Calculations on Sc6Mg5Sb in Cmmm with r²SCAN yield a B0 of 56 GPa.

Calculations on BaCo2Ge2 in Fddd with r²SCAN yield a B0 of 76 GPa.

Calculations on AuTlSb in Pna21 with r²SCAN+rVV10 yield a B0 of 62 GPa.

Calculations on C14H14N2Na2O5 in Pc with r²SCAN+rVV10 yield a B0 of 18 GPa.

Calculations on Fe5Rh in C2/m with r²SCAN yield a B0 of 192 GPa.

Calculations on CrTi2S4 in C2/m with r²SCAN yield a B0 of 76 GPa.

With r²SCAN+U, we obtain for Cs6Cr2O7 in P2_1/c a B0 of 34 GPa.

Calculations on NiGaAl4 in I4_1/amd with r²SCAN yield a B0 of 101 GPa.

With r²SCAN, we obtain for Nb2CrMn5B2 in P4/mbm a B0 of 132 GPa.

Calculations on MoRhIr4 in Cmmm with r²SCAN yield a B0 of 348 GPa.

Calculations on SrRh4B4 in P4_2/n with r²SCAN yield a B0 of 203 GPa.

Calculations on ScMgCo in Cmcm with r²SCAN yield a B0 of 61 GPa.

With r²SCAN, we obtain for BiSiF7 in P2_1 a B0 of 48 GPa.

Calculations on Bi2Cu2ScO4S2 in I4/mmm with r²SCAN+rVV10 yield a B0 of 87 GPa.

With r²SCAN, we obtain for TiWAs2 in Imm2 a B0 of 171 GPa.

Calculations on Ti4VZn in C2/m with r²SCAN yield a B0 of 116 GPa.

Calculations on HP-KB3O5 in C2/c with r²SCAN yield a B0 of 63 GPa.

Calculations on BiAuCl6 in P-1 with r²SCAN+rVV10 yield a B0 of 19 GPa.

Calculations on Ca4PdN in C2/c with r²SCAN yield a B0 of 42 GPa.

With r²SCAN, we obtain for Ba3Rh2Au2 in C2/m a B0 of 41 GPa.

Calculations on Hf4O in Fdd2 with r²SCAN yield a B0 of 146 GPa.

With r²SCAN, we obtain for Ba2AgAu6Si in R-3m a B0 of 71 GPa.

Calculations on Ca3MgO4 in Cmmm with r²SCAN yield a B0 of 125 GPa.

Calculations on β-lead(II) phosphate with r²SCAN+rVV10 yield a B0 of 83 GPa. In experiments on Pb3(PO4)2 (R-3m), the bulk modulus is 43.93 GPa (trigonal high-pressure phase, 298 K, fit to data at 1.8-6 GPa, extrapolated to zero pressure, compression).

With r²SCAN, we obtain for Au2Ga2Al in P63/mmc a B0 of 105 GPa.

Calculations on 2H-molybdenum sulfide selenide with r²SCAN+rVV10 yield a B0 of 55 GPa.

With r²SCAN+U, we obtain for MgMn3O(PO4)3 in P2_1/m a B0 of 98 GPa.

With r²SCAN, we obtain for Mn2NiCuSb2 in R3m a B0 of 101 GPa.

With r²SCAN, we obtain for high-temperature LaIr2Si2 a B0 of 176 GPa.

With r²SCAN, we obtain for ordered Ba0.5Ca1.5Ga in Cmmm a B0 of 24 GPa.

Calculations on Ca3Ni6IrB2 in R-3m with r²SCAN yield a B0 of 128 GPa.

With r²SCAN, we obtain for Y3IrAu2In3 in P-62m a B0 of 100 GPa.